HSE06 (partly with r²SCAN force constants) + T-matrix predicts that substitutional As on the Al site (As_Al) in AlN (charge state q = 0) (remark: not checked against measurements) has a ν_res for phonon scattering of 3.4 THz.
PBEsol (partly with r²SCAN force constants) + T-matrix predicts that substitutional Te on the C site (Te_C) in 4H-SiC (4H, C(k) site, neutral charge state) (remark: not checked against measurements; from a small supercell, whose images affect the defect strongly) has a ν_res for phonon scattering of 2.8 THz.
PBEsol (partly with r²SCAN force constants) + T-matrix predicts that a substitutional Sn dopant (Sn_C) in cubic diamond (C) (charge state q = 0) (remark: not checked against measurements; from a small supercell, whose images affect the defect strongly) has a ν_res for phonon scattering of 6.2 THz.
r²SCAN + T-matrix gives interstitial Ni (Ni_i) in GaAs (charge state q = 0) (remark: not checked against measurements) a ν_res for phonon scattering of 3.5 THz.
PBEsol (partly with r²SCAN force constants) + T-matrix predicts that substitutional As on the P site (As_P) in zinc blende BP [F-43m] (charge state q = 0) (remark: not checked against measurements) has a ν_res for phonon scattering of 5.5 THz.
HSE06 (partly with r²SCAN force constants) + T-matrix predicts that a substitutional Li dopant (Li_Si) in Si (-1 charge state with 2 unpaired e⁻) (remark: not checked against measurements; leaves out scattering by the defect's spin or reorientation; rough, as its electronic state depends on the k-points; rough, as an atom is too loosely held to be harmonic) has a ν_res for phonon scattering of 0.94 THz.
PBEsol (partly with r²SCAN force constants) + T-matrix gives substitutional As on the Al site (As_Al) in α-Al2O3 (net charge -2, off-centre As in the optimised geometry) (remark: not checked against measurements; the defect's scattering is probably a little low; a weak resonance can come from the cell's size) a ν_res for phonon scattering of 2.9 THz.
HSE06 (partly with r²SCAN force constants) + T-matrix gives Zn on Si's site in beta-Si3N4 [P63/m] (charge -2) (remark: not checked against measurements; the defect's scattering is probably a little low; a weak resonance can come from the cell's size; this method makes the pure crystal's conductivity far too high) a ν_res for phonon scattering of 4.8 THz.
HSE06 (partly with r²SCAN force constants) + T-matrix predicts that substitutional Cr on the Be site (Cr_Be) in alpha-BeO (-1 charge state with 5 unpaired e⁻) (remark: not checked against measurements; the defect's scattering is probably a little low; a weak resonance can come from the cell's size; leaves out scattering by the defect's spin or reorientation) has a ν_res for phonon scattering of 3.9 THz.
PBEsol (partly with r²SCAN force constants) + T-matrix gives interstitial Li in zinc-blende GeSi [F-43m] (ordered model, charge +1) (remark: not checked against measurements; the real, disordered material conducts heat much less well) a ν_res for phonon scattering of 4.4 THz.
r²SCAN + T-matrix predicts that arsenic vacancies in InAs (net charge +3 e) (remark: not checked against measurements; the defect's scattering is probably a little low; a weak resonance can come from the cell's size; the host's gap nearly or wholly closes in this functional; a lower structure may have been missed; this charge state may not be the stable one) has a ν_res for phonon scattering of 2.4 THz.
r²SCAN + T-matrix gives substitutional Fe on the B site (Fe_B) in BN [F-43m] (neutral charge state, spin magnetic moment 5 μB) (remark: not checked against measurements; leaves out scattering by the defect's spin or reorientation) a ν_res for phonon scattering of 7.3 THz.
HSE06 (partly with r²SCAN force constants) + T-matrix predicts that substitutional Ni on the Mg site (Ni_Mg) in MgO (neutral charge state, spin magnetic moment 2 μB) (remark: not checked against measurements; leaves out scattering by the defect's spin or reorientation) has a ν_res for phonon scattering of 6.0 THz.